Simulation summary

CoLaAs in I41md / DFT-r2SCAN / elastic constant C33: 171.9 GPa / elastic constant C44: 36.00 GPa / Voigt-Reuss-Hill Poisson ratio ν_VRH: 0.334 / polycrystalline longitudinal sound velocity: 4.649 km/s / isotropic aggregate V_S: 2.319 km/s / elastic Debye temperature θ_D: 283.9 K
AlRuCrHf in F-43m, tetrahedral spin order / DFT-PBEsol / net magnetization: 0.0 μB/atom
Ni12PdSn3 in P4/mmm / DFT-PBEsol / formation energy per atom: -0.1 eV/atom
Al4Ni3Pt in Im-3m / DFT-PBEsol / average DOS within approximately ±0.2 eV of the Fermi level: 0.397 states/eV per atom / G_H: 63.74 GPa / Hill-averaged Young's modulus: 171.0 GPa / elastic constant C11: 212.7 GPa / elastic constant C12: 162.7 GPa / elastic constant C44: 116.9 GPa
Ni2MoCrTi4 in P4/mmm / OFR2 / atomic volume: 14 A^3/atom
SiBr4 in I-43m / rev-vdW-DF2 / hole effective mass (harmonic mean over directions): 1.580 m₀
Cs2H2SSe in P-1, ordered P-1 structure with 100% unlike-atom pairs / DFT-r2SCAN (remark: doubtful: this method may have relaxed the cell to another structure than the given one) / computed band gap E_g: 3.4 eV
GaBr2 in C2/m / r²SCAN+rVV10 / hole effective mass (harmonic mean over directions): 0.997 m₀ / median optical transition energy: 7.060 eV